First-principles data

Mo0.75W0.25Se2 (space group No. 194), random solid solution by r2SCAN+rVV10 => energy of mixing -1.0 meV atom⁻¹, regular-solution interaction parameter -0.016 eV per shared site, mass density 7.39 g/cc, deviation from Vegard's law, (V − V_Vegard)/V_Vegard 0.0 %
Zr0.875Nb0.125O2 (space group No. 14), random solid solution by r2SCAN => energy of mixing 9.8 meV atom⁻¹, regular-solution interaction parameter 0.268 eV per shared site, net spin magnetic moment per atom 0.00 μB/atom, mass density 5.83 g/cc, deviation from Vegard's law, (V − V_Vegard)/V_Vegard 0.3 %
Zr5Si2.25Ir0.75 (space group No. 193), random solid solution by r2SCAN => energy of mixing 53.2 meV atom⁻¹, regular-solution interaction parameter 0.756 eV per shared site, mass density 7.08 g/cc, deviation from Vegard's law, (V − V_Vegard)/V_Vegard 0.7 %
C0.969Si0.031 (space group No. 227), random solid solution by r2SCAN => energy of mixing 116.3 meV atom⁻¹, regular-solution interaction parameter 3.899 eV per shared site, mass density 3.51 g/cc, deviation from Vegard's law, (V − V_Vegard)/V_Vegard 0.0 %
Ca0.9Sr0.1Ni4O8 (space group No. 166), random solid solution by r2SCAN+U => energy of mixing 1.2 meV atom⁻¹, regular-solution interaction parameter 0.172 eV per shared site, net spin magnetic moment per atom 0.00 μB/atom, mass density 4.34 g/cc, deviation from Vegard's law, (V − V_Vegard)/V_Vegard 0.0 %
V3Si0.75Sn0.25 (space group No. 223), random solid solution by r2SCAN => energy of mixing 14.3 meV atom⁻¹, regular-solution interaction parameter 0.305 eV per shared site, net spin magnetic moment per atom 0.00 μB/atom, mass density 6.32 g/cc, deviation from Vegard's law, (V − V_Vegard)/V_Vegard -1.1 %
Sc0.25Ta0.75CoGe (space group Pnma), random alloy by r2SCAN => energy of mixing 15.3 meV atom⁻¹, regular-solution interaction parameter 0.245 eV per shared site, mass density 10.9 g/cc, deviation from Vegard's law, (V − V_Vegard)/V_Vegard -0.2 %
Mo0.949Sn0.051S2 (space group No. 160), random solid solution by r2SCAN+rVV10 => energy of mixing 43.2 meV atom⁻¹, regular-solution interaction parameter 2.661 eV per shared site, mass density 4.88 g/cc, deviation from Vegard's law, (V − V_Vegard)/V_Vegard 0.2 %
Ti2In0.75Ga0.25N (space group P63/mmc), random alloy by r2SCAN => energy of mixing 7.0 meV atom⁻¹, regular-solution interaction parameter 0.149 eV per shared site, mass density 6.35 g/cc, deviation from Vegard's law, (V − V_Vegard)/V_Vegard 0.0 %
Be0.25Zn0.75SiN2 (space group No. 33), random solid solution by r2SCAN => energy of mixing 30.2 meV atom⁻¹, regular-solution interaction parameter 0.645 eV per shared site, mass density 4.55 g/cc, deviation from Vegard's law, (V − V_Vegard)/V_Vegard 0.4 %
(Ba0.25Sr0.75)2Nb5O9 (space group No. 123), random solid solution by r2SCAN => energy of mixing 0.6 meV atom⁻¹, regular-solution interaction parameter 0.024 eV per shared site, mass density 6.42 g/cc, deviation from Vegard's law, (V − V_Vegard)/V_Vegard 0.0 %
Pt3Ge0.25Ga0.75 (space group No. 140), random solid solution by r2SCAN => energy of mixing -4.5 meV atom⁻¹, regular-solution interaction parameter -0.096 eV per shared site, mass density 18.1 g/cc, deviation from Vegard's law, (V − V_Vegard)/V_Vegard 0.0 %